Simulation summary

compound	case	functional	remark	thermochemical threshold energy at 0 K [eV]
gas-phase electron-impact dissociative ionization e + SiH₂BrI → SiH₂Br⁺ + I + 2e	-	ωB97M-V//ωB97X-D3(BJ)	not checked against measurements	10.78
gas-phase ion-pair dissociation e⁻ + FeF(CO)₃ → Fe(CO)₃⁺ + F⁻ + e⁻	-	r2SCAN-D4//ωB97X-D3(BJ)	not checked against measurements; a ground state's spin is unsure	8.74
gas-phase dissociative ionization e⁻ + SiH2(py) → SiH(py) + H⁺ + 2 e⁻	py: pyridine	CCSD(T)//ωB97X-D3(BJ)	not checked against measurements	16.67
gas-phase dissociative electron attachment e⁻ + Rh(MeCp)(CO)2 → Rh(MeCp)(CO)⁻ + CO	-	PBE0-D3(BJ)//ωB97X-D3(BJ)	not checked against measurements	0.98
gas-phase dissociative electron attachment e⁻ + BMe2Br → BMe2 + Br⁻	-	ωB97M-V//ωB97X-D3(BJ)	not checked against measurements	1.33
the gas-phase dissociative electron attachment e⁻ + BCl3(SMe2) → BCl3⁻ + Me2S	-	CCSD(T)//ωB97X-D3(BJ)	not checked against measurements	0.16
gas-phase electron-impact dissociative ionization e + WI₂ → WI⁺ + I + 2e	-	CCSD(T)//ωB97X-D3(BJ)	not checked against measurements; includes a large, rough spin-orbit shift	10.69
the gas-phase dissociative electron attachment e⁻ + HfCpCl3 → HfCpCl2 + Cl⁻	-	r2SCAN-D4//ωB97X-D3(BJ)	not checked against measurements	1.47
gas-phase dissociative electron attachment e⁻ + InCl(OMe) → In(OMe)⁻ + Cl	-	PBE0-D3(BJ)//ωB97X-D3(BJ)	not checked against measurements	1.86
gas-phase electron-impact dissociative ionization e + CHI → CH⁺ + I + 2e	-	r2SCAN-D4//ωB97X-D3(BJ)	a ground state's spin is unsure	13.79
dissociative electron capture by Rh(NH₃) in the gas phase to form Rh⁻ and NH₃	-	ωB97M-V//ωB97X-D3(BJ)	not checked against measurements; an atom's spin-orbit lowering may be too small	0.04
Cl atom elimination from LaOCl upon gas-phase electron capture to leave the LaO⁻ anion	-	CCSD(T)//ωB97X-D3(BJ)	not checked against measurements	3.77
dissociative electron attachment to gas-phase Co(CO)₂(NO)(N₂) producing Co(CO)(NO)(N₂)⁻ and CO	-	B2GP-PLYP-D3(BJ)//ωB97X-D3(BJ)	not checked against measurements; the double hybrid and the other functionals disagree	0.89
electron-induced heterolysis B(GeH₃)Cl₂ → BCl₂⁺ + GeH₃⁻ in the gas phase	-	ωB97M-V//ωB97X-D3(BJ)	not checked against measurements	9.06
gas-phase dissociative ionization e⁻ + Ga(iPr)3 → Ga(iPr)2⁺ + iPr + 2 e⁻	-	ωB97M-V//ωB97X-D3(BJ)	not checked against measurements	8.41
gas-phase dissociative ionization e⁻ + Ru(C4H6)(CO)2 → Ru(CO)2⁺ + 1,3-C4H6 + 2 e⁻	ligand: butadiene	B2GP-PLYP-D3(BJ)//ωB97X-D3(BJ)	not checked against measurements	10.61
gas-phase dissociative electron attachment e⁻ + tBuCl → tBu⁻ + Cl	parent molecule: tert-butyl chloride	r2SCAN-D4//ωB97X-D3(BJ)	not checked against measurements	3.61
gas-phase electron-impact dissociative ionization e + HfOBr₂ → HfOBr⁺ + Br + 2e	-	B2GP-PLYP-D3(BJ)//ωB97X-D3(BJ)	not checked against measurements	11.91
gas-phase dissociative ionization e⁻ + SbHMe → SbH + CH3⁺ + 2 e⁻	-	PBE0-D3(BJ)//ωB97X-D3(BJ)	not checked against measurements	12.20
gas-phase electron-impact dissociative ionization e + NbF₄Cl → NbF₄⁺ + Cl + 2e	-	B2GP-PLYP-D3(BJ)//ωB97X-D3(BJ)	not checked against measurements	11.80
gas-phase ion-pair formation e⁻ + Se(iPr)Cl → Se(iPr)⁺ + Cl⁻ + e⁻	-	PBE0-D3(BJ)//ωB97X-D3(BJ)	not checked against measurements	7.69
gas-phase dissociative electron attachment e⁻ + MoCl5(NHtBu) → MoCl4(NHtBu) + Cl⁻	-	ωB97M-V//ωB97X-D3(BJ)	not checked against measurements; far from the other functionals; the neutral has a lower form	-2.63
the gas-phase dissociative electron attachment e⁻ + Hacac → acac⁻ + H	parent molecule: acetylacetone (enol), acac: the neutral radical of the acetylacetonato ligand	ωB97M-V//ωB97X-D3(BJ)	not checked against measurements	1.33
gas-phase dissociative ionization e⁻ + NiCpF → NiCp + F⁺ + 2 e⁻	-	B2GP-PLYP-D3(BJ)//ωB97X-D3(BJ)	not checked against measurements	22.01
dissociative electron attachment to gas-phase Mo(CO)(PF₃) producing Mo(PF₃)⁻ and CO	-	B2GP-PLYP-D3(BJ)//ωB97X-D3(BJ)	not checked against measurements; a ground state's spin is unsure	1.23
dissociative electron attachment to gas-phase NiCl(OH) producing NiCl⁻ and OH	-	ωB97M-V//ωB97X-D3(BJ)	not checked against measurements; a ground state's spin is unsure	2.30
the gas-phase dissociative ionization e⁻ + WPhCl5 → WPhCl4⁺ + Cl + 2 e⁻	-	r2SCAN-D4//ωB97X-D3(BJ)	not checked against measurements	9.68
gas-phase dissociative electron attachment e⁻ + GeMe3(SiH3) → GeMe2(SiH3)⁻ + CH3	-	ωB97M-V//ωB97X-D3(BJ)	not checked against measurements	1.64
the gas-phase dissociative ionization e⁻ + AlH2F → AlH2 + F⁺ + 2 e⁻	-	PBE0-D3(BJ)//ωB97X-D3(BJ)	not checked against measurements	23.95
the gas-phase dissociative electron attachment e⁻ + tBuCl → CH3CClCH3 + CH3⁻	parent molecule: tert-butyl chloride	CCSD(T)//ωB97X-D3(BJ)	not checked against measurements	3.67
gas-phase electron-impact dissociative ionization e + CH₂FCl → CH₂F⁺ + Cl + 2e	-	B2GP-PLYP-D3(BJ)//ωB97X-D3(BJ)	this method's mean absolute error is over its lab check's limit	12.50
gas-phase ion-pair formation e⁻ + NiCl2(py) → NiCl(py)⁺ + Cl⁻ + e⁻	py: pyridine	PBE0-D3(BJ)//ωB97X-D3(BJ)	not checked against measurements	7.11